Relaxed structures from a DFT study of NH3 on Se's site in free-standing monolayer 2H-WSe2

They can include metastable forms and reference structures, such as a clean host or a free molecule. Learned potentials proposed many of the starting structures, and made any amorphous part.

A slab (H3NSe71W36, charge -2), relaxed in r2SCAN+rVV10:
111
Lattice="19.7951 0 0 -9.8975 17.143 0 0 0 19" pbc="T T F"
Se 0.003 1.851 7.303
Se 8.137 16.107 7.305
Se 3.288 7.621 7.444
Se 4.93 10.46 7.434
Se 8.249 10.456 7.426
Se 11.564 10.459 7.445
Se -6.581 13.33 7.442
Se 3.269 13.331 7.44
Se 6.557 13.297 7.404
Se 9.906 13.31 7.394
Se -8.191 16.18 7.366
Se 4.907 16.201 7.43
Se 6.596 1.908 7.494
Se 9.904 1.904 7.503
Se 13.221 1.911 7.494
Se 8.268 4.745 7.491
Se 11.559 4.744 7.502
Se 14.844 4.747 7.515
Se 4.985 4.759 7.479
Se -3.287 7.609 7.479
Se -0.006 7.583 7.492
Se 6.607 7.607 7.461
Se 9.913 7.599 7.466
Se 13.211 7.601 7.488
Se -4.941 10.467 7.47
Se -1.656 10.468 7.48
Se 1.63 10.468 7.462
Se -3.304 13.344 7.473
Se -0.018 13.338 7.468
Se -4.959 16.227 7.481
Se -1.664 16.203 7.496
Se 1.634 16.201 7.485
Se 3.237 1.998 7.569
Se 16.613 1.984 7.607
Se -1.654 4.702 7.592
Se 1.67 4.719 7.561
W 9.788 17.03 8.904
W 8.226 14.254 9.037
W 3.267 0.021 9.127
W 13.197 0 9.143
W 6.62 5.715 9.143
W 3.397 5.768 9.142
W -4.932 8.572 9.146
W 1.65 8.569 9.135
W 4.939 8.571 9.111
W 8.259 8.574 9.112
W 11.551 8.572 9.128
W -6.6 11.434 9.115
W -3.307 11.437 9.136
W -0.007 11.434 9.132
W 3.293 11.428 9.106
W 6.591 11.413 9.083
W 9.898 11.422 9.081
W -4.962 14.301 9.127
W -1.658 14.288 9.144
W 1.638 14.28 9.128
W 4.93 14.282 9.087
W 11.539 14.295 9.065
W 6.6 17.063 9.076
W 6.583 0.011 9.162
W 9.889 -0.001 9.159
W 1.392 2.801 9.228
W 8.249 2.842 9.167
W 11.562 2.835 9.17
W 5.004 2.898 9.18
W 14.818 2.87 9.194
W 0.012 5.726 9.191
W 9.908 5.711 9.151
W 13.199 5.706 9.168
W 16.432 5.753 9.18
W -1.647 8.567 9.153
W -1.272 2.786 9.278
H 19.068 1.096 9.919
Se 6.596 13.322 10.73
Se 9.885 13.338 10.719
Se 8.241 16.136 10.709
Se -8.356 16.242 10.695
Se 3.232 1.945 10.791
Se 9.902 1.896 10.83
Se 13.206 1.876 10.849
Se 16.613 1.878 10.777
Se -1.685 4.795 10.841
Se 1.747 4.832 10.812
Se 4.992 4.793 10.831
Se 8.263 4.766 10.817
Se 11.545 4.756 10.826
Se -3.297 7.646 10.841
Se 0.012 7.633 10.827
Se 6.609 7.641 10.782
Se 9.899 7.632 10.794
Se 13.194 7.633 10.808
Se 3.313 7.653 10.81
Se -4.961 10.491 10.795
Se -1.653 10.488 10.801
Se 1.653 10.485 10.785
Se 4.953 10.481 10.763
Se 8.249 10.49 10.755
Se 11.536 10.492 10.771
Se -3.32 13.344 10.798
Se -0.004 13.333 10.801
Se 3.305 13.329 10.771
Se -6.635 13.357 10.766
Se -4.996 16.204 10.801
Se -1.664 16.185 10.818
Se 1.652 16.176 10.804
Se 4.965 16.17 10.772
Se 6.604 1.898 10.851
N 0.117 2.513 10.94
Se 14.831 4.763 10.852
H 0.145 1.59 11.358
H 0.156 3.195 11.697

A slab (H3NSe71W36, charge -2, net moment 2 μB), relaxed in r2SCAN+rVV10:
111
Lattice="19.7951 0 0 -9.8975 17.143 0 0 0 19" pbc="T T F"
Se -8.165 16.097 7.443
Se 8.167 16.097 7.443
Se -1.627 4.846 7.53
Se 1.629 4.846 7.53
Se -3.29 7.642 7.518
Se 3.292 7.642 7.518
Se 6.584 7.579 7.522
Se 9.898 7.569 7.522
Se 13.212 7.579 7.522
Se 0.001 7.677 7.53
Se 8.237 10.427 7.485
Se 11.56 10.427 7.485
Se -4.926 10.467 7.494
Se -1.643 10.517 7.503
Se 1.644 10.517 7.503
Se 4.928 10.467 7.493
Se -6.552 13.283 7.482
Se 6.554 13.283 7.482
Se 9.899 13.277 7.488
Se -3.288 13.36 7.52
Se 0.001 13.376 7.529
Se 3.29 13.36 7.52
Se 6.542 1.917 7.596
Se 9.898 1.912 7.585
Se 13.255 1.917 7.596
Se 4.91 4.732 7.585
Se 8.232 4.731 7.566
Se 11.565 4.731 7.566
Se 14.887 4.732 7.585
Se -4.953 16.211 7.56
Se -1.657 16.225 7.565
Se 1.659 16.225 7.564
Se 4.955 16.211 7.56
Se 3.165 1.926 7.667
Se 16.632 1.926 7.666
Se 0.001 1.794 7.865
W 9.898 11.367 9.138
W -8.192 14.215 9.143
W 8.194 14.215 9.143
W 6.583 0.004 9.24
W 9.898 0.006 9.236
W 13.214 0.004 9.24
W 8.227 2.849 9.246
W 11.57 2.849 9.245
W 6.58 5.702 9.218
W 9.898 5.688 9.212
W 13.217 5.702 9.218
W -3.271 5.778 9.218
W 0.001 5.812 9.231
W 3.273 5.778 9.218
W 8.242 8.542 9.169
W 11.555 8.542 9.17
W -4.946 8.584 9.173
W -1.654 8.634 9.182
W 1.656 8.634 9.182
W 4.947 8.584 9.173
W -3.294 11.445 9.171
W 3.296 11.445 9.171
W 6.584 11.388 9.151
W 13.212 11.388 9.151
W 0.001 11.463 9.179
W -4.948 14.272 9.186
W -1.65 14.304 9.203
W 1.652 14.304 9.202
W 4.95 14.272 9.185
W 9.898 16.679 9.158
W -6.649 17.05 9.232
W 6.651 17.05 9.232
W 4.885 2.844 9.272
W 14.912 2.843 9.272
W -1.594 3.123 9.325
W 1.596 3.123 9.325
H 0 0.568 10.418
N 0.001 2.659 10.687
Se 6.591 7.625 10.849
Se 9.898 7.612 10.843
Se 13.206 7.625 10.849
Se -4.944 10.481 10.833
Se -1.651 10.525 10.847
Se 1.652 10.525 10.847
Se 4.945 10.481 10.832
Se 8.247 10.45 10.815
Se 11.549 10.45 10.815
Se -6.586 13.266 10.832
Se 6.587 13.266 10.831
Se 9.898 13.261 10.785
H 0.003 1.666 10.922
Se 3.158 1.868 10.9
Se 6.559 1.902 10.916
Se 9.899 1.905 10.903
Se 13.238 1.902 10.916
Se 16.639 1.867 10.899
Se 4.918 4.78 10.893
Se 8.237 4.764 10.887
Se 11.56 4.764 10.887
Se 14.879 4.78 10.892
Se -3.305 7.695 10.856
Se 0.001 7.733 10.861
Se 3.307 7.695 10.856
Se -3.304 13.334 10.851
Se 3.305 13.334 10.85
Se 0.001 13.35 10.859
Se -8.215 16.018 10.89
Se 8.216 16.017 10.89
Se -4.961 16.159 10.884
Se -1.655 16.189 10.89
Se 1.657 16.189 10.89
Se 4.963 16.159 10.884
Se -1.67 4.99 10.979
Se 1.671 4.99 10.979
H 0 3.176 11.557

A slab (H3NSe71W36, charge -2), relaxed in HSE06:
111
Lattice="19.7233 0 0 -9.8616 17.0809 0 0 0 19" pbc="T T F"
Se -0.017 1.889 7.054
Se 16.429 1.919 7.122
Se -1.665 4.807 7.11
Se -8.174 16.081 7.106
Se 8.233 16.116 7.123
Se 6.551 1.895 7.213
Se 9.851 1.898 7.213
Se 13.141 1.9 7.178
Se 4.916 4.737 7.247
Se 8.201 4.737 7.231
Se 11.491 4.743 7.207
Se 14.777 4.755 7.178
Se -3.293 7.605 7.192
Se 0.014 7.576 7.206
Se 3.272 7.571 7.217
Se 6.559 7.581 7.232
Se 9.849 7.584 7.217
Se 13.141 7.594 7.201
Se -4.931 10.438 7.201
Se -1.639 10.438 7.199
Se 1.646 10.432 7.213
Se 4.926 10.427 7.214
Se 8.21 10.427 7.208
Se 11.504 10.43 7.202
Se -6.565 13.273 7.192
Se -3.283 13.286 7.198
Se 0.002 13.285 7.202
Se 3.287 13.282 7.196
Se 6.573 13.276 7.179
Se 9.863 13.266 7.178
Se -4.934 16.148 7.201
Se -1.647 16.135 7.211
Se 1.642 16.132 7.195
Se 4.936 16.135 7.166
Se 3.155 1.966 7.36
Se 1.637 4.596 7.362
W 0.1 0.009 8.7
W -1.589 2.925 8.702
W 13.161 0.004 8.839
W 16.467 0.02 8.785
W 14.798 2.849 8.817
W 16.431 5.692 8.832
W 4.941 14.242 8.84
W 8.224 14.236 8.817
W 11.502 14.234 8.832
W 6.571 0.001 8.875
W 8.207 2.828 8.883
W 11.512 2.84 8.861
W 4.967 2.856 8.907
W -0.067 5.682 8.858
W 3.312 5.717 8.911
W 6.563 5.687 8.897
W 9.858 5.688 8.878
W 13.144 5.694 8.855
W -1.64 8.541 8.856
W 1.643 8.536 8.879
W 4.91 8.539 8.886
W 8.212 8.539 8.878
W 11.501 8.538 8.868
W 14.789 8.542 8.86
W -3.285 11.387 8.859
W 0 11.389 8.864
W 3.288 11.393 8.867
W 6.572 11.396 8.862
W 9.861 11.383 8.856
W 13.148 11.384 8.86
W -4.927 14.236 8.854
W -1.641 14.231 8.863
W 1.649 14.237 8.857
W -6.615 17.024 8.853
W 0.007 17.078 8.866
W 1.263 2.628 9.077
Se 16.549 1.929 10.417
Se 8.299 16.213 10.416
Se 3.261 1.869 10.531
Se 9.874 1.891 10.528
Se 13.185 1.895 10.504
Se -1.657 4.704 10.509
Se 1.61 4.732 10.541
Se 8.22 4.734 10.543
Se 11.513 4.736 10.524
Se 14.797 4.73 10.494
Se -3.286 7.579 10.509
Se -0.015 7.574 10.523
Se 6.567 7.597 10.544
Se 9.86 7.59 10.534
Se 13.151 7.587 10.522
Se -4.93 10.439 10.519
Se -1.645 10.434 10.52
Se 1.641 10.445 10.528
Se 8.215 10.449 10.525
Se 11.503 10.442 10.522
Se 4.932 10.452 10.53
Se -6.584 13.295 10.508
Se -3.29 13.285 10.519
Se 0.006 13.288 10.521
Se 3.303 13.302 10.515
Se 6.591 13.318 10.504
Se 9.853 13.298 10.494
Se -8.26 16.15 10.508
Se -4.952 16.126 10.519
Se -1.639 16.126 10.526
Se 1.666 16.136 10.514
Se 4.98 16.161 10.475
Se 6.58 1.876 10.565
Se 4.925 4.74 10.568
Se 3.272 7.606 10.568
N 0.401 2.163 11.246
H 0.027 1.22 11.27
H -0.353 2.801 11.475
H 1.132 2.248 11.946

A slab (H3NSe71W36, charge -2), relaxed in HSE06:
111
Lattice="19.7233 0 0 -9.8616 17.0809 0 0 0 19" pbc="T T F"
Se 0.003 1.844 7.313
Se 8.107 16.048 7.313
Se 3.279 7.593 7.446
Se 4.913 10.423 7.434
Se 8.221 10.42 7.426
Se 11.525 10.423 7.445
Se 6.533 13.25 7.406
Se -6.554 13.283 7.444
Se 3.257 13.283 7.442
Se 9.872 13.262 7.396
Se -8.159 16.123 7.376
Se 4.891 16.144 7.434
Se 6.573 1.903 7.498
Se 9.871 1.898 7.505
Se 13.177 1.907 7.499
Se 4.974 4.744 7.48
Se 8.242 4.728 7.492
Se 11.518 4.728 7.503
Se 14.786 4.733 7.516
Se -3.275 7.581 7.482
Se -0.005 7.552 7.495
Se 6.586 7.582 7.461
Se 9.879 7.573 7.466
Se 13.164 7.576 7.489
Se -4.921 10.431 7.471
Se -1.648 10.429 7.482
Se 1.625 10.429 7.463
Se -3.29 13.297 7.476
Se -0.017 13.291 7.471
Se -1.657 16.147 7.499
Se 1.631 16.144 7.488
Se -4.941 16.171 7.486
Se 3.225 1.995 7.577
Se 16.559 1.982 7.617
Se -1.649 4.677 7.604
Se 1.667 4.695 7.57
W 9.752 16.967 8.913
W 8.197 14.199 9.036
W 3.258 0.022 9.131
W 13.152 0 9.143
W 3.393 5.747 9.139
W 6.602 5.698 9.14
W 9.874 5.692 9.148
W -4.915 8.545 9.144
W 1.645 8.537 9.133
W 4.924 8.544 9.108
W 8.231 8.544 9.108
W 11.51 8.542 9.125
W -6.574 11.394 9.113
W -3.293 11.396 9.134
W -0.006 11.393 9.13
W 3.283 11.386 9.104
W 6.567 11.371 9.08
W 9.864 11.382 9.078
W -1.651 14.237 9.143
W 1.633 14.229 9.127
W 4.911 14.23 9.086
W 11.499 14.24 9.065
W -4.942 14.25 9.126
W 6.578 17 9.078
W 6.56 0.012 9.163
W 9.856 0 9.158
W 1.383 2.787 9.235
W 8.224 2.835 9.165
W 11.52 2.828 9.169
W 4.989 2.895 9.18
W 14.765 2.868 9.195
W 0.014 5.706 9.193
W 13.149 5.689 9.166
W 16.365 5.732 9.179
W -1.639 8.536 9.152
W -1.258 2.769 9.284
H 19.019 1.077 9.961
Se 8.22 10.452 10.748
Se 6.572 13.272 10.725
Se 9.85 13.288 10.715
Se 8.209 16.071 10.707
Se -8.323 16.174 10.694
Se 3.227 1.941 10.789
Se 6.584 1.895 10.845
Se 9.868 1.89 10.826
Se 13.159 1.871 10.844
Se 16.552 1.871 10.773
Se 11.502 4.741 10.82
Se -1.683 4.777 10.835
Se 1.748 4.814 10.807
Se 4.982 4.782 10.826
Se 8.236 4.751 10.811
Se 14.771 4.752 10.85
Se -3.286 7.62 10.835
Se 0.014 7.605 10.824
Se 3.305 7.625 10.802
Se 6.587 7.617 10.775
Se 9.864 7.606 10.787
Se 13.146 7.609 10.802
Se -1.645 10.449 10.795
Se 1.649 10.446 10.779
Se 4.936 10.444 10.757
Se -4.942 10.454 10.79
Se 11.496 10.455 10.764
Se -6.608 13.307 10.761
Se -3.306 13.295 10.794
Se -0.002 13.284 10.796
Se 3.294 13.279 10.766
Se -4.976 16.146 10.799
Se -1.655 16.128 10.813
Se 1.648 16.118 10.799
Se 4.948 16.109 10.769
N 0.117 2.519 10.942
H 0.15 1.605 11.372
H 0.15 3.21 11.687

A slab (H3NSe71W36, charge -2, net moment 2 μB), relaxed in HSE06:
111
Lattice="19.7233 0 0 -9.8616 17.0809 0 0 0 19" pbc="T T F"
Se -8.138 16.03 7.449
Se 8.139 16.029 7.448
Se -1.621 4.841 7.533
Se 1.622 4.841 7.533
Se 9.862 7.54 7.519
Se -3.28 7.62 7.517
Se 3.28 7.62 7.517
Se 6.56 7.551 7.519
Se 13.164 7.551 7.519
Se 0 7.66 7.529
Se -4.908 10.43 7.492
Se 4.908 10.43 7.492
Se 8.206 10.387 7.482
Se 11.518 10.387 7.482
Se -1.637 10.484 7.501
Se 1.638 10.484 7.501
Se -6.525 13.232 7.479
Se 6.525 13.231 7.479
Se 9.862 13.227 7.491
Se -3.276 13.314 7.517
Se 0 13.332 7.526
Se 3.276 13.314 7.516
Se 6.514 1.911 7.595
Se 9.862 1.907 7.584
Se 13.21 1.911 7.595
Se 4.889 4.715 7.586
Se 8.201 4.714 7.564
Se 11.523 4.714 7.564
Se 14.835 4.714 7.586
Se -4.939 16.152 7.561
Se -1.653 16.169 7.563
Se 1.653 16.169 7.563
Se 4.939 16.151 7.561
Se 3.14 1.922 7.678
Se 16.585 1.922 7.678
Se 0.001 1.788 7.878
W 6.56 11.346 9.145
W 9.862 11.321 9.133
W 13.164 11.347 9.146
W -8.156 14.153 9.14
W 8.156 14.153 9.14
W 6.558 0.007 9.236
W 9.862 0.007 9.231
W 13.166 0.007 9.236
W 8.195 2.839 9.241
W 11.529 2.839 9.24
W 6.555 5.683 9.213
W 9.862 5.669 9.206
W 13.169 5.683 9.213
W -3.263 5.768 9.217
W 0 5.809 9.231
W 3.264 5.768 9.217
W 8.211 8.509 9.163
W 11.513 8.509 9.164
W -4.929 8.554 9.168
W -1.65 8.61 9.177
W 1.651 8.61 9.177
W 4.93 8.554 9.168
W -3.282 11.408 9.165
W 0 11.427 9.173
W 3.283 11.408 9.165
W -4.928 14.216 9.181
W 4.928 14.216 9.181
W -1.645 14.254 9.197
W 1.646 14.254 9.197
W 9.861 16.614 9.163
W -6.631 16.98 9.231
W 6.631 16.979 9.23
W 4.868 2.834 9.27
W 14.856 2.834 9.27
W -1.582 3.133 9.33
W 1.584 3.132 9.33
H -0.005 0.567 10.422
N 0.001 2.666 10.689
Se 6.567 7.599 10.841
Se 9.862 7.585 10.834
Se 13.157 7.599 10.841
Se -3.296 7.677 10.85
Se 3.296 7.677 10.85
Se -4.926 10.445 10.823
Se 4.926 10.444 10.823
Se 8.217 10.41 10.806
Se 11.507 10.41 10.806
Se -1.645 10.493 10.839
Se 1.646 10.493 10.838
Se -6.557 13.212 10.826
Se 6.557 13.212 10.826
Se 9.862 13.209 10.774
Se -3.29 13.287 10.844
Se 3.291 13.287 10.843
H 0.002 1.683 10.941
Se 3.145 1.859 10.891
Se 6.535 1.896 10.909
Se 9.862 1.9 10.893
Se 13.189 1.896 10.909
Se 16.58 1.859 10.891
Se 8.207 4.748 10.878
Se 11.517 4.748 10.878
Se 4.899 4.766 10.885
Se 14.825 4.765 10.885
Se 0 7.72 10.855
Se 0 13.306 10.851
Se -8.187 15.947 10.883
Se 8.187 15.945 10.883
Se -4.945 16.098 10.876
Se -1.65 16.132 10.881
Se 1.651 16.132 10.881
Se 4.945 16.097 10.876
Se -1.665 4.992 10.978
Se 1.666 4.992 10.978
H 0 3.191 11.552

A slab (H3NSe71W36), relaxed in r2SCAN+rVV10:
111
Lattice="19.7951 0 0 -9.8975 17.143 0 0 0 19" pbc="T T F"
Se 0.001 1.905 6.492
Se 3.308 1.91 6.657
Se 6.601 1.908 6.711
Se 9.899 1.908 6.725
Se 13.198 1.908 6.712
Se 16.49 1.91 6.658
Se -1.656 4.765 6.658
Se 1.659 4.766 6.658
Se 4.956 4.765 6.705
Se 8.251 4.763 6.728
Se 11.547 4.763 6.729
Se 14.842 4.765 6.706
Se -3.301 7.618 6.712
Se 0.002 7.629 6.691
Se 3.304 7.617 6.712
Se 6.602 7.62 6.729
Se 9.899 7.619 6.735
Se 13.196 7.62 6.729
Se -4.95 10.474 6.725
Se -1.65 10.478 6.718
Se 1.653 10.477 6.718
Se 4.953 10.474 6.726
Se 8.25 10.474 6.729
Se 11.548 10.474 6.728
Se -6.6 13.33 6.711
Se -3.297 13.33 6.717
Se 0.002 13.333 6.72
Se 3.3 13.331 6.718
Se 6.603 13.331 6.712
Se 9.899 13.326 6.705
Se -8.248 16.181 6.657
Se -4.938 16.185 6.69
Se -1.645 16.191 6.717
Se 1.649 16.191 6.718
Se 4.941 16.185 6.691
Se 8.25 16.182 6.658
W 3.288 0.007 8.326
W 16.51 0.007 8.327
W 0.002 0.087 8.264
W -1.572 2.813 8.265
W 1.575 2.813 8.264
W 0.001 5.7 8.327
W 6.591 0.001 8.371
W 9.899 0.001 8.385
W 13.208 0.002 8.372
W 4.927 2.856 8.358
W 8.243 2.856 8.388
W 11.555 2.856 8.388
W 14.871 2.856 8.359
W -3.285 5.694 8.359
W 3.288 5.694 8.359
W 6.594 5.711 8.388
W 9.899 5.713 8.397
W 13.204 5.711 8.388
W -4.943 8.566 8.388
W -1.645 8.562 8.373
W 1.648 8.562 8.373
W 4.946 8.566 8.389
W 8.248 8.572 8.397
W 11.55 8.572 8.397
W -6.599 11.435 8.388
W -3.299 11.428 8.385
W 0.002 11.426 8.383
W 3.302 11.428 8.386
W 6.602 11.435 8.388
W 9.899 11.435 8.388
W -8.257 14.306 8.358
W -4.953 14.293 8.371
W -1.65 14.287 8.383
W 1.653 14.287 8.383
W 4.957 14.293 8.372
W 8.26 14.306 8.359
N 0.002 1.905 9.313
Se 3.212 1.907 9.983
Se 6.57 1.905 10.037
Se 13.228 1.905 10.037
Se 16.586 1.908 9.983
Se -1.606 4.683 9.984
Se 1.609 4.682 9.983
Se 4.926 4.747 10.035
Se 14.872 4.748 10.035
Se -3.283 7.593 10.038
Se 0.001 7.585 10.023
Se 3.286 7.592 10.038
Se -1.647 10.465 10.044
Se 1.65 10.465 10.045
Se -3.307 13.34 10.044
Se 0.001 13.333 10.047
Se 3.309 13.34 10.045
Se -6.612 13.359 10.037
Se 6.615 13.359 10.037
Se 9.899 13.361 10.035
Se -4.977 16.207 10.022
Se -1.658 16.195 10.044
Se 1.661 16.195 10.044
Se 4.98 16.208 10.023
Se -8.293 16.266 9.983
Se 8.297 16.266 9.983
Se 9.899 1.904 10.051
Se 8.241 4.757 10.056
Se 11.557 4.757 10.056
Se 6.592 7.614 10.057
Se 9.899 7.619 10.063
Se 13.206 7.614 10.057
Se -4.947 10.477 10.052
Se 4.95 10.476 10.052
Se 8.25 10.485 10.057
Se 11.549 10.485 10.056
H 0.002 1.904 10.328
H -0.225 1.489 12.473
H 0.011 2.194 12.508

A slab (H3NSe71W36), relaxed in HSE06:
111
Lattice="19.7233 0 0 -9.8616 17.0809 0 0 0 19" pbc="T T F"
Se 0.003 1.896 6.39
Se 3.295 1.902 6.547
Se 16.433 1.902 6.548
Se -1.648 4.745 6.548
Se 1.653 4.746 6.547
Se -8.218 16.124 6.547
Se 8.222 16.124 6.548
Se 6.577 1.9 6.596
Se 9.864 1.9 6.608
Se 13.152 1.9 6.596
Se 4.938 4.746 6.59
Se 8.222 4.745 6.61
Se 11.506 4.745 6.61
Se 14.79 4.746 6.59
Se -3.288 7.588 6.596
Se 0.002 7.6 6.577
Se 3.293 7.588 6.596
Se 6.579 7.591 6.61
Se 9.864 7.59 6.616
Se 13.15 7.591 6.61
Se -4.931 10.436 6.608
Se -1.643 10.438 6.601
Se 1.648 10.439 6.601
Se 4.936 10.436 6.608
Se 8.221 10.435 6.611
Se 11.507 10.435 6.61
Se -6.575 13.282 6.596
Se -3.284 13.282 6.601
Se 0.003 13.284 6.603
Se 3.29 13.282 6.601
Se 6.58 13.282 6.597
Se 9.864 13.278 6.59
Se -4.92 16.126 6.576
Se -1.639 16.132 6.601
Se 1.644 16.132 6.601
Se 4.925 16.126 6.577
W 3.279 0.005 8.212
W 16.449 0.005 8.212
W 0.003 0.085 8.155
W -1.566 2.802 8.155
W 1.571 2.802 8.154
W 4.911 2.845 8.241
W 14.817 2.845 8.241
W -3.274 5.673 8.241
W 0.002 5.68 8.212
W 3.278 5.673 8.241
W -8.226 14.252 8.241
W 8.231 14.252 8.242
W 6.568 0 8.253
W 9.864 0 8.265
W 13.16 0 8.253
W 8.214 2.845 8.267
W 11.514 2.845 8.267
W 6.571 5.689 8.267
W 9.864 5.691 8.275
W 13.157 5.689 8.267
W -4.925 8.534 8.267
W -1.638 8.531 8.253
W 1.643 8.531 8.253
W 4.93 8.534 8.267
W 8.22 8.54 8.275
W 11.509 8.54 8.275
W -6.574 11.392 8.267
W -3.286 11.385 8.265
W 0.002 11.384 8.263
W 3.291 11.385 8.265
W 6.579 11.392 8.268
W 9.864 11.392 8.267
W -4.934 14.24 8.253
W -1.643 14.234 8.263
W 1.648 14.234 8.263
W 4.939 14.24 8.254
N 0.003 1.897 9.202
Se 3.207 1.9 9.865
Se 6.549 1.897 9.914
Se 9.864 1.896 9.927
Se 13.179 1.897 9.915
Se 16.521 1.9 9.865
Se -1.602 4.67 9.865
Se 1.607 4.67 9.865
Se 4.912 4.731 9.912
Se 8.213 4.74 9.931
Se 11.515 4.74 9.931
Se 14.817 4.731 9.913
Se -3.271 7.566 9.914
Se 0.002 7.559 9.901
Se 3.276 7.566 9.914
Se 6.57 7.586 9.931
Se 9.864 7.59 9.937
Se 13.158 7.586 9.931
Se -4.928 10.437 9.927
Se -1.64 10.427 9.921
Se 1.645 10.427 9.921
Se 4.933 10.437 9.927
Se 8.221 10.445 9.932
Se 11.508 10.445 9.931
Se -6.586 13.308 9.914
Se -3.293 13.29 9.921
Se 0.002 13.284 9.924
Se 3.298 13.29 9.921
Se 6.591 13.308 9.915
Se 9.864 13.309 9.913
Se -4.955 16.146 9.901
Se -1.65 16.135 9.921
Se 1.655 16.135 9.921
Se 4.96 16.146 9.902
Se -8.259 16.201 9.865
Se 8.264 16.201 9.865
H 0.004 1.895 10.213
H -0.417 1.586 12.556
H 0.026 2.184 12.61

A slab (H3NSe71W36, charge +2), relaxed in HSE06:
111
Lattice="19.7233 0 0 -9.8616 17.0809 0 0 0 19" pbc="T T F"
Se 0.025 1.917 7.571
Se 3.282 1.921 7.646
Se 16.425 1.935 7.639
Se -1.648 4.755 7.642
Se -8.212 16.112 7.609
Se 8.236 16.094 7.619
Se 6.572 1.911 7.665
Se 9.861 1.908 7.67
Se 13.148 1.91 7.667
Se 1.656 4.747 7.652
Se 8.219 4.75 7.67
Se 4.936 4.75 7.667
Se 11.503 4.751 7.67
Se 14.786 4.758 7.664
Se -3.288 7.596 7.662
Se 0.004 7.599 7.657
Se 3.293 7.594 7.662
Se 6.577 7.592 7.668
Se 9.862 7.592 7.669
Se 13.147 7.596 7.665
Se -4.93 10.441 7.663
Se -1.642 10.445 7.661
Se 1.649 10.444 7.663
Se 4.934 10.437 7.665
Se 8.22 10.434 7.665
Se 11.507 10.434 7.661
Se -6.575 13.284 7.658
Se -3.285 13.292 7.659
Se 0.004 13.294 7.663
Se 3.294 13.292 7.664
Se 6.575 13.277 7.657
Se 9.867 13.274 7.654
Se -4.93 16.142 7.656
Se -1.641 16.143 7.664
Se 1.649 16.143 7.666
Se 4.938 16.141 7.655
W 0.046 0.006 9.242
W 3.255 0.014 9.299
W 6.571 0.013 9.323
W 9.865 0.01 9.33
W 13.164 0.011 9.327
W 16.449 0.011 9.31
H 18.114 0.965 9.285
W 1.619 2.835 9.297
W 4.916 2.849 9.328
W -1.605 2.866 9.302
W 8.214 2.854 9.334
W 11.507 2.854 9.334
W 14.796 2.862 9.329
W -3.283 5.692 9.323
W -0.002 5.687 9.311
W 3.288 5.694 9.326
W 6.575 5.696 9.334
W 9.862 5.697 9.335
W 13.148 5.701 9.332
W -4.931 8.543 9.327
W -1.641 8.543 9.322
W 1.648 8.541 9.324
W 4.933 8.541 9.33
W 8.219 8.541 9.332
W 11.506 8.543 9.33
W -6.578 11.39 9.324
W -3.287 11.395 9.324
W 0.003 11.393 9.324
W 3.294 11.392 9.326
W 6.578 11.388 9.327
W 9.866 11.385 9.325
W -8.223 14.248 9.317
W -4.935 14.242 9.319
W -1.644 14.243 9.324
W 1.65 14.244 9.326
W 4.946 14.246 9.323
W 8.225 14.221 9.318
N -0.005 2.118 10.574
H -0.124 1.192 11.044
Se 3.245 1.903 10.976
Se 6.564 1.903 10.992
Se 9.86 1.904 10.996
Se 13.155 1.906 10.993
Se 16.454 1.927 10.994
Se -1.633 4.746 10.985
Se 1.636 4.735 10.975
Se 4.928 4.746 10.993
Se 8.217 4.749 10.999
Se 11.506 4.751 10.998
Se 14.794 4.757 10.993
Se -3.283 7.595 10.986
Se 0.002 7.589 10.98
Se 3.287 7.593 10.991
Se 6.575 7.594 10.997
Se 9.863 7.596 10.997
Se 13.151 7.599 10.995
Se -4.929 10.445 10.987
Se -1.642 10.443 10.986
Se 1.646 10.443 10.987
Se 4.933 10.441 10.991
Se 8.221 10.44 10.992
Se 11.508 10.441 10.992
Se -6.576 13.294 10.981
Se -3.29 13.295 10.985
Se 0.002 13.293 10.987
Se 3.296 13.295 10.986
Se 6.579 13.286 10.988
Se 9.868 13.282 10.984
Se -4.95 16.148 10.971
Se -1.647 16.14 10.987
Se 1.652 16.141 10.989
Se 4.953 16.145 10.987
Se 8.253 16.126 10.969
Se -8.225 16.16 10.97
H 0.087 2.669 11.429
